First-principles data

Compound; Space group; System; Method; Remark; Result
CuAu-type In0.5Ga0.5As; -; Pd_Ga, net spin 1 μB at charge 0 and 0 μB at charge -1; DD-r²SCAN; such barriers missed their lab check, and real ones can be far lower; "classical electron capture barrier at charge 0 from the configuration coordinate diagram 0.03 eV; E_b (Marcus), electron capture, q = 0 0.01 eV; hole capture barrier from Marcus theory (initial charge state -1) 0.18 eV"
SiH4(ads) → SiH3(ads) + H(ads) on Mo3Si(110) (Si termination, Cl precoverage 8.9 nm⁻²); -; 1.35 nm² cell; optB88-vdW//rev-vdW-DF2; "the same calculation in rev-vdW-DF2 missed its lab check on clean surfaces' barriers; the layer rearranges into a higher form than its reference, and a lower one may exist"; "transition-state energy relative to the adsorbed reactant 1.36 eV; reverse barrier height, E_b,rev, from products at infinite separation on the surface 0.60 eV; apparent activation energy relative to the gas-phase reactant 1.16 eV"
P21/c monoclinic phase of Hf0.5Zr0.5O2 with Tm dopants at 6.25% of cation sites and charge-neutralizing O vacancies at 1.56% of sites; -; stress-free, one quasi-random Hf15Zr15Tm2O63 cell; DFT-r2SCAN; not checked against measurements; "pseudocubic short-axis length 5.163 angstrom; intermediate pseudo-cubic cell parameter 5.208 angstrom; longest pseudocubic axis 5.332 angstrom"
α-cristobalite SiO2(101) with 2.4 OSiMe3 and 2.4 OH per nm²; -; "C atom (in C5H5F3O2; bonded to 3 F and C) of reacted trifluoroacetylacetone (enol) (turned into C6H8F3O2 (with CH3 from the slab, on Si)), coverage 0.61 per nm²"; PBEsol ΔSCF on r²SCAN+rVV10 geometries; "its lab check passed, but had no case like this; one of several forms of this termination; other products may be lower"; C 1s binding energy (referenced to the vacuum level of the adsorbate-free surface, calibrated to one measured line) 296.49 eV
ZB gallium monoarsenide; -; Si_As-Si_As, charge -1, spin 1/2, about C2v symmetry, nucleus: Si with 4 Ga at 2.38 to 2.44 Å, part of the defect and with the most spin, mean of 2 alike; PBEsol on HSE06 geometries; "probably depends on the cell's size; the isotropic part lacks core polarization"; "Si-29 contact hyperfine constant -12.1 MHz; anisotropic part b of the silicon-29 hyperfine interaction (where A∥ = a + 2b) -13.1 MHz"
Al2Ca; No. 227; N_i-V_Al, in a hole beside the vacant site; RPBE + defect scattering theory; "not checked against measurements; another form may be the real one; another form has nearly the same energy"; residual resistivity per atomic percent in the dilute limit 25.7 μΩ cm per at.%
β-Ga2O3; C2/m; As on Ga's site, charge +1, spin 1/2, on the Ga site with 4 O at a mean 1.84 Å, about Cs symmetry, nucleus: As with 4 O at 1.77 to 1.92 Å, part of the defect and with the most spin; r²SCAN on HSE06 geometries; this charge is never the stable one; "⁷⁵As nuclear quadrupole coupling constant -42.5 MHz; local spin population from Voronoi analysis 0.317 electrons"
a-HfO2 and a-SiO2 between two TiN(001) electrodes (+1.7 O/nm²); -; "O atom (bonded to 3 Hf at 1.95 to 2.21 Å; 3.3 Å from the defect's centre; 4.3 Å into the amorphous HfO2 from the electrode's outer plane) at Cl on O's site (2.4 Å into the amorphous HfO2 from the electrode's outer plane) in a stack"; LAK ΔSCF on r²SCAN geometries; "atoms' shifts narrowly missed their lab check; one small model of the interface; the stack has a lower, rebuilt form; includes a wider rearrangement of the stack; the shift's zero is unsure by a few tenths of an eV"; O 1s XPS peak shift toward higher binding energy relative to the mean line of defect-free a-HfO2 at 3–5.5 Å from the metal 0.75 eV